[LAK on r2SCAN geometries] α-Ga2O3 (R-3c) with F on 4.17% of the O sites (2.6×10²¹ cm⁻³), periodic array of neutral dopants, at the undoped r2SCAN lattice, no spin-orbit coupling (remark: not checked against measurements): penetration of the Fermi level into the rigid conduction band of the undoped host filled with as many electrons = 1.784 eV, density of states at the Fermi energy for a rigid-band model of the pristine host with equal electron density = 3e+21 per eV per cm³
[HSE06 on r2SCAN geometries] ZnTe (F-43m) with I on 6.25% of the Te sites (1.1×10²¹ cm⁻³), periodic array of neutral dopants, at the undoped r2SCAN+rVV10 lattice, no spin-orbit coupling (remark: not checked against measurements; the sampled k-points may miss some valleys): Fermi level relative to the conduction band minimum = 0.757 eV
[DFT-r2SCAN] cubic SrTiO₃ (Pm-3m) with W/(W+Ti) = 3.7% (6.2×10²⁰ cm⁻³), periodic array of neutral dopants, at the undoped r2SCAN lattice, no spin-orbit coupling (remark: not checked against measurements): height of the Fermi level above the conduction band bottom in the undoped crystal with the same free-electron density and a uniform neutralising background = 0.168 eV
[LAK on r2SCAN geometries] Zn₂SnO₄ (P₄₁₂₂) doped to 1.5×10²¹ cm⁻³ with Mo on the Zn sublattice (6.25% of sites), periodic array of neutral dopants, site beside 6 O, at the undoped r2SCAN lattice, no spin-orbit coupling (remark: not checked against measurements): Fermi level relative to the conduction band minimum = 1.316 eV
[DFT-r2SCAN] Al:CdS in the wurtzite (P6₃mc) phase at [Al] = 1.2×10²¹ cm⁻³ (6.25% of the Cd sites), periodic array of neutral dopants, at the undoped r2SCAN+rVV10 lattice, no spin-orbit coupling (remark: not checked against measurements): height of the Fermi level above the conduction band bottom in the undoped crystal with the same free-electron density and a uniform neutralising background = 1.357 eV
[DFT-r2SCAN] wurtzite-phase CdS (P6_3mc) with an Al concentration of 5.5×10²⁰ cm⁻³ (2.78% of the Cd sites), periodic array of neutral dopants, at the undoped r2SCAN+rVV10 lattice, no spin-orbit coupling (remark: not checked against measurements): penetration of the Fermi level into the rigid conduction band of the undoped host filled with as many electrons = 0.946 eV, density of states at the Fermi energy for a rigid-band model of the pristine host with equal electron density = 1.3e+21 per eV per cm³
[LAK on r2SCAN geometries] Si₃Ge (P-4m2) doped with bismuth to 3.8×10²⁰ cm⁻³ (1.04% of the silicon sites), ordered alloy, periodic array of neutral dopants, site beside 2 Si and 2 Ge, at the undoped r2SCAN lattice, site symmetry mm2, no spin-orbit coupling (remark: not checked against measurements; another form is close in energy, and other methods may prefer it; the sampled k-points may miss some valleys): height of the Fermi level above the conduction band bottom in the undoped crystal with the same free-electron density and a uniform neutralising background = 0.266 eV
[LAK on r2SCAN geometries] Br-doped In₂O₃ (Ia-3, 4.17% of O sites substituted, 1.9×10²¹ cm⁻³), periodic array of neutral dopants, at the undoped r2SCAN lattice, no spin-orbit coupling (remark: not checked against measurements): height of the Fermi level above the conduction band bottom in the undoped crystal with the same free-electron density and a uniform neutralising background = 1.660 eV
[DFT-r2SCAN] tin-doped BP (F-43m) with a dopant concentration of 6.7×10²⁰ atoms/cm³ (1.56% of the boron replaced), periodic array of neutral dopants, at the undoped r2SCAN lattice, no spin-orbit coupling (remark: not checked against measurements): height of the Fermi level above the conduction band bottom in the undoped crystal with the same free-electron density and a uniform neutralising background = 0.193 eV
[HSE06 on r2SCAN geometries] InN (P63mc) with Sn on 6.25% of the In sites (2.0×10²¹ cm⁻³), periodic array of neutral dopants, at the undoped r2SCAN lattice, no spin-orbit coupling (remark: not checked against measurements): height of the Fermi level above the conduction band bottom in the undoped crystal with the same free-electron density and a uniform neutralising background = 2.175 eV
[DFT-r2SCAN] cubic ZnS (F-43m) with Al on 1.56% of the Zn sites (4.0×10²⁰ cm⁻³), periodic array of neutral dopants, at the undoped r2SCAN lattice, no spin-orbit coupling (remark: not checked against measurements): penetration of the Fermi level into the rigid conduction band of the undoped host filled with as many electrons = 0.732 eV, density of states at the Fermi energy for a rigid-band model of the pristine host with equal electron density = 1.1e+21 per eV per cm³
[HSE06 on r2SCAN+rVV10 geometries] hexagonal 2H-MoSe₂ (P63/mmc) with Mo sites 4.17% occupied by Re (6.7×10²⁰ dopants/cm³), bulk layered crystal, periodic array of neutral dopants, at the undoped r2SCAN+rVV10 lattice, no spin-orbit coupling (remark: not checked against measurements): penetration of the Fermi level into the rigid conduction band of the undoped host filled with as many electrons = 0.142 eV, density of states at the Fermi energy for a rigid-band model of the pristine host with equal electron density = 7.4e+21 per eV per cm³
[DFT-r2SCAN] MgZnO₂(Pmc21):Cl_O 6.25%, 2.6×10²¹ cm⁻³, ordered alloy, periodic array of neutral dopants, site beside 2 Mg and 2 Zn, at the undoped r2SCAN lattice, site symmetry m, no spin-orbit coupling (remark: not checked against measurements; another form is close in energy, and other methods may prefer it): Fermi level relative to the conduction band minimum = 1.536 eV
[LAK on r2SCAN geometries] P63mc GaN containing 1.2×10²¹ cm⁻³ of Zr_Ga substitutional defects (2.78% of Ga sites), periodic array of neutral dopants, at the undoped r2SCAN lattice, no spin-orbit coupling (remark: not checked against measurements): Fermi level relative to the conduction band minimum = 1.255 eV
[DFT-r2SCAN] InGaZnO4 (R3m) with V on 11.1% of the Zn sites (1.4×10²¹ cm⁻³), crystal with Ga and Zn in separate layers, periodic array of neutral dopants, at the undoped r2SCAN lattice, no spin-orbit coupling (remark: not checked against measurements): penetration of the Fermi level into the rigid conduction band of the undoped host filled with as many electrons = 1.338 eV, density of states at the Fermi energy for a rigid-band model of the pristine host with equal electron density = 2.1e+21 per eV per cm³
[DFT-r2SCAN] tellurium-doped BP (F-43m) with a dopant concentration of 6.7×10²⁰ atoms/cm³ (1.56% of the phosphorus replaced), periodic array of neutral dopants, at the undoped r2SCAN lattice, no spin-orbit coupling (remark: not checked against measurements): penetration of the Fermi level into the rigid conduction band of the undoped host filled with as many electrons = 0.193 eV, density of states at the Fermi energy for a rigid-band model of the pristine host with equal electron density = 5.2e+21 per eV per cm³
[DFT-r2SCAN] anatase TiO2 (I41/amd) with Sb on 3.12% of the Ti sites (9.1×10²⁰ cm⁻³), periodic array of neutral dopants, at the undoped r2SCAN lattice, no spin-orbit coupling (remark: not checked against measurements): penetration of the Fermi level into the rigid conduction band of the undoped host filled with as many electrons = 0.317 eV, density of states at the Fermi energy for a rigid-band model of the pristine host with equal electron density = 5.3e+21 per eV per cm³
[TASK on r2SCAN geometries] MgZnO2 (Pmc21) with Ga on 12.5% of the Mg sites (2.6×10²¹ cm⁻³), ordered alloy, periodic array of neutral dopants, at the undoped r2SCAN lattice, no spin-orbit coupling (remark: not checked against measurements): Fermi level relative to the conduction band minimum = 1.479 eV
[DFT-r2SCAN] F-43m AlSb with [Se_Sb] = 1.1×10²¹ cm⁻³ (6.25% of Sb sites), periodic array of neutral dopants, at the undoped r2SCAN+rVV10 lattice, no spin-orbit coupling (remark: not checked against measurements; the sampled k-points may miss some valleys): Fermi level relative to the conduction band minimum = 0.239 eV
[LAK on r2SCAN geometries] silicon-doped GaSb (F-43m) with a dopant concentration of 2.7×10²⁰ atoms/cm³ (1.56% of the gallium replaced), periodic array of neutral dopants, at the undoped r2SCAN+rVV10 lattice, no spin-orbit coupling (remark: not checked against measurements; the sampled k-points may miss some valleys): height of the Fermi level above the conduction band bottom in the undoped crystal with the same free-electron density and a uniform neutralising background = 0.348 eV
[LAK on r2SCAN geometries] cubic ZnS (F-43m) with Cl/(Cl+S) = 1.56% (4.0×10²⁰ cm⁻³), periodic array of neutral dopants, at the undoped r2SCAN lattice, no spin-orbit coupling (remark: not checked against measurements): Fermi level relative to the conduction band minimum = 0.656 eV
[DFT-r2SCAN] Zn2SnO4 (P4122) with Al on 12.5% of the Zn sites (3.1×10²¹ cm⁻³), periodic array of neutral dopants, site beside 6 O, at the undoped r2SCAN lattice, no spin-orbit coupling (remark: not checked against measurements): Fermi level relative to the conduction band minimum = 1.851 eV
[DFT-r2SCAN] GaAlAs₂ (P-4m2) doped with sulfur to 3.4×10²⁰ cm⁻³ (1.56% of the arsenic sites), ordered alloy, periodic array of neutral dopants, at the undoped r2SCAN lattice, no spin-orbit coupling (remark: not checked against measurements; the sampled k-points may miss some valleys): Fermi level relative to the conduction band minimum = 0.341 eV
[HSE06 on r2SCAN geometries] InN (P63mc) with Ge on 6.25% of the In sites (2.0×10²¹ cm⁻³), periodic array of neutral dopants, at the undoped r2SCAN lattice, no spin-orbit coupling (remark: not checked against measurements): penetration of the Fermi level into the rigid conduction band of the undoped host filled with as many electrons = 2.099 eV, density of states at the Fermi energy for a rigid-band model of the pristine host with equal electron density = 2.7e+21 per eV per cm³
[HSE06 on r2SCAN geometries] Si₃Ge (P-4m2) doped with bismuth to 3.8×10²⁰ cm⁻³ (3.12% of the germanium sites), ordered alloy, periodic array of neutral dopants, at the undoped r2SCAN lattice, no spin-orbit coupling (remark: not checked against measurements; the Fermi level is uncertain; the sampled k-points may miss some valleys): Fermi level relative to the conduction band minimum = 0.335 eV
[TASK on r2SCAN geometries] diamond (Fd-3m) with 3.12% of the C atoms replaced by Sb (5.5×10²¹ cm⁻³), periodic array of neutral dopants, at the undoped r2SCAN lattice, no spin-orbit coupling (remark: not checked against measurements): penetration of the Fermi level into the rigid conduction band of the undoped host filled with as many electrons = 0.674 eV, density of states at the Fermi energy for a rigid-band model of the pristine host with equal electron density = 1.4e+22 per eV per cm³
[DFT-r2SCAN] MgZnO₂ in space group Pmc2₁ with 3.12% Al substitution on the Zn sublattice, 6.6×10²⁰ cm⁻³, ordered alloy, periodic array of neutral dopants, at the undoped r2SCAN lattice, no spin-orbit coupling (remark: not checked against measurements): Fermi level relative to the conduction band minimum = 0.750 eV
[LAK on r2SCAN geometries] hafnium-doped InAs (F-43m) with a dopant concentration of 5.6×10²⁰ atoms/cm³ (3.12% of the indium replaced), periodic array of neutral dopants, at the undoped r2SCAN+rVV10 lattice, no spin-orbit coupling (remark: not checked against measurements; the band is ill-defined, so it's taken as rigid; the sampled k-points may miss some valleys; dopant states pin the Fermi level, so the carrier count is an estimate): Fermi level relative to the conduction band minimum = 0.908 eV
[TASK on r2SCAN geometries] Ce_Zn-doped Zn₂SnO₄ (P₄₁₂₂) at 3.12% Zn-site occupancy, 7.7×10²⁰ cm⁻³, periodic array of neutral dopants, site beside 4 O, at the undoped r2SCAN lattice, no spin-orbit coupling (remark: not checked against measurements; the relaxation didn't fully converge): penetration of the Fermi level into the rigid conduction band of the undoped host filled with as many electrons = 0.888 eV, density of states at the Fermi energy for a rigid-band model of the pristine host with equal electron density = 1.6e+21 per eV per cm³
[TASK on r2SCAN geometries] BAs (F-43m) with Sn on 1.56% of the B sites (5.7×10²⁰ cm⁻³), periodic array of neutral dopants, at the undoped r2SCAN lattice, no spin-orbit coupling (remark: not checked against measurements): penetration of the Fermi level into the rigid conduction band of the undoped host filled with as many electrons = 0.205 eV, density of states at the Fermi energy for a rigid-band model of the pristine host with equal electron density = 4.4e+21 per eV per cm³
[HSE06 on r2SCAN geometries] Zn₂SnO₄ (P₄₁₂₂) doped to 1.5×10²¹ cm⁻³ with W on the Zn sublattice (6.25% of sites), periodic array of neutral dopants, site beside 6 O, at the undoped r2SCAN lattice, site symmetry 2, no spin-orbit coupling (remark: not checked against measurements): Fermi level relative to the conduction band minimum = 1.380 eV
[LAK on r2SCAN geometries] cubic BN (F-43m) doped with S on 6.25% of the N sites (5.3×10²¹ cm⁻³), periodic array of neutral dopants, at the undoped r2SCAN lattice, no spin-orbit coupling (remark: not checked against measurements): penetration of the Fermi level into the rigid conduction band of the undoped host filled with as many electrons = 1.097 eV, density of states at the Fermi energy for a rigid-band model of the pristine host with equal electron density = 8.2e+21 per eV per cm³